Simulation summary

Crystal, System, Functional, Remark, Result
gas-phase reaction WCl5 + Si(NH2)(OSiH3)3 → W(NHSi(OSiH3)3)Cl4 + HCl, second reactant: a molecular model of an amino group on oxide; surface modeled: silicon oxynitride, transition-state theory with Eckart tunneling on ωB97M-V//ωB97X-D3(BJ), not checked against measurements; strong spin-orbit coupling is left out, "log10 of the reaction probability per collision (100 °C, high-pressure limit) -7.7; log10 of the reaction probability per collision (200 °C, high-pressure limit) -7.6; log10 of the reaction probability per collision (300 °C, high-pressure limit) -7.6; log10 of the reaction probability per collision (400 °C, high-pressure limit) -7.5"
gas-phase proton-transfer reaction Nb(OH)Cl₄ + H₂O → Nb(OH)₂Cl₃ + HCl, -, transition-state theory with Eckart tunneling on ωB97M-V//ωB97X-D3(BJ), this method missed its lab check on rates, "log10 of the reaction probability per collision (100 °C, high-pressure limit) -5.4; log10 of the reaction probability per collision (200 °C, high-pressure limit) -5.2; log10 of the reaction probability per collision (300 °C, high-pressure limit) -5.1; log10 of the reaction probability per collision (400 °C, high-pressure limit) -5.0"
gas-phase proton-transfer reaction MoCl₃I₂ + HI → MoCl₂I₃ + HCl, -, transition-state theory with Eckart tunneling on ωB97M-V//ωB97X-D3(BJ), this method missed its lab check on rates, "log10 of the reaction probability per collision (100 °C, high-pressure limit) -9.8; log10 of the reaction probability per collision (200 °C, high-pressure limit) -8.6; log10 of the reaction probability per collision (300 °C, high-pressure limit) -7.9; log10 of the reaction probability per collision (400 °C, high-pressure limit) -7.4"
gas-phase conversion of Mo(N(CH₃)₂)4 to Mo(N(CH₃)₂)3(SiHCl₂) by SiH₂Cl₂ with elimination of HN(CH₃)₂, -, transition-state theory with Eckart tunneling on ωB97M-V//ωB97X-D3(BJ), "not checked against measurements; part of the path wasn't followed, so the barrier may be higher", "log10 of the reaction probability per collision (100 °C, high-pressure limit) -18.8; log10 of the reaction probability per collision (200 °C, high-pressure limit) -16.0; log10 of the reaction probability per collision (300 °C, high-pressure limit) -14.2; log10 of the reaction probability per collision (400 °C, high-pressure limit) -12.9"
the gas-phase oxidative addition Pt(CH3)2(cod) + Cl2 → Pt(CH3)2(cod)Cl2, "cod: 1,5-cyclooctadiene", transition-state theory with Eckart tunneling on ωB97M-V//ωB97X-D3(BJ), this method missed its lab check on rates; may be far slower at low pressure, "log10 of the reaction probability per collision (100 °C, high-pressure limit) -19.2; log10 of the reaction probability per collision (200 °C, high-pressure limit) -16.1; log10 of the reaction probability per collision (300 °C, high-pressure limit) -14.0; log10 of the reaction probability per collision (400 °C, high-pressure limit) -12.6"
the gas-phase abstraction Nb((CH3)3CN)(N(CH3)2)3 + OH → Nb(CH3C(CH2)(CH3)N)(N(CH3)2)3 + H2O, -, transition-state theory with Eckart tunneling on ωB97M-V//ωB97X-D3(BJ), "not checked against measurements; overstated, as the saddle lies below the reactants; the pair may be trapped as a complex", "log10 of the reaction probability per collision (100 °C, high-pressure limit) -3.1; log10 of the reaction probability per collision (200 °C, high-pressure limit) -3.3; log10 of the reaction probability per collision (300 °C, high-pressure limit) -3.4; log10 of the reaction probability per collision (400 °C, high-pressure limit) -3.5"
reaction VOCl₃ + CH₃CH(CH₃)OH → VO(CH₃CH(CH₃)O)Cl₂ + HCl in the gas phase, -, transition-state theory with Eckart tunneling on ωB97M-V//ωB97X-D3(BJ), this method missed its lab check on rates, "log10 of the reaction probability per collision (100 °C, high-pressure limit) -10.0; log10 of the reaction probability per collision (200 °C, high-pressure limit) -9.2; log10 of the reaction probability per collision (300 °C, high-pressure limit) -8.7; log10 of the reaction probability per collision (400 °C, high-pressure limit) -8.3"
vapor-phase conversion of Co(CH₂CHCH₂)(CO)₃ and SiH₂I₂ into CoI(CO)₃ and SiH₂ICH₂CHCH₂ by exchange of ligands, -, transition-state theory with Eckart tunneling on ωB97M-V//ωB97X-D3(BJ), "not checked against measurements; needs a change of spin, so may be far slower; another path, which needs no crossing of spins, may set the rate", "log10 of the reaction probability per collision (100 °C, triplet path, high-pressure limit) -18.9; log10 of the reaction probability per collision (200 °C, triplet path, high-pressure limit) -15.9; log10 of the reaction probability per collision (300 °C, triplet path, high-pressure limit) -13.9; log10 of the reaction probability per collision (400 °C, triplet path, high-pressure limit) -12.4"
the gas-phase protolysis Si(NH2)(OCH3)3 + NH3 → Si(NH2)2(OCH3)2 + CH3OH, -, transition-state theory with Eckart tunneling on ωB97M-V//ωB97X-D3(BJ), this method missed its lab check on rates, "log10 of the reaction probability per collision (100 °C, high-pressure limit) -20.6; log10 of the reaction probability per collision (200 °C, high-pressure limit) -17.5; log10 of the reaction probability per collision (300 °C, high-pressure limit) -15.4; log10 of the reaction probability per collision (400 °C, high-pressure limit) -13.9"
the gas-phase protolysis Ta(CH3)3ClF + HF → Ta(CH3)3F2 + HCl, -, transition-state theory with Eckart tunneling on ωB97M-V//ωB97X-D3(BJ), this method missed its lab check on rates, "log10 of the reaction probability per collision (100 °C, high-pressure limit) -7.4; log10 of the reaction probability per collision (200 °C, high-pressure limit) -6.8; log10 of the reaction probability per collision (300 °C, high-pressure limit) -6.3; log10 of the reaction probability per collision (400 °C, high-pressure limit) -6.0"
gas-phase protolysis WH2Cp2 + CH3CH(CH3)OH → WH(CH3CH(CH3)O)Cp2 + H2, -, transition-state theory with Eckart tunneling on ωB97M-V//ωB97X-D3(BJ), this method missed its lab check on rates, "log10 of the reaction probability per collision (100 °C, high-pressure limit) -37.7; log10 of the reaction probability per collision (200 °C, high-pressure limit) -31.1; log10 of the reaction probability per collision (300 °C, high-pressure limit) -26.7; log10 of the reaction probability per collision (400 °C, high-pressure limit) -23.6"
vapor-phase conversion of Mo(CH₃)₃Cl₂ and Al(CH₃)₃ into Mo(CH₃)₄Cl and Al(CH₃)₂Cl by exchange of ligands, -, transition-state theory with Eckart tunneling on ωB97M-V//ωB97X-D3(BJ), "not checked against measurements; a lower saddle may exist; overstated, as the saddle lies below the reactants", "log10 of the reaction probability per collision (100 °C, high-pressure limit) -5.0; log10 of the reaction probability per collision (200 °C, high-pressure limit) -5.1; log10 of the reaction probability per collision (300 °C, high-pressure limit) -5.2; log10 of the reaction probability per collision (400 °C, high-pressure limit) -5.2"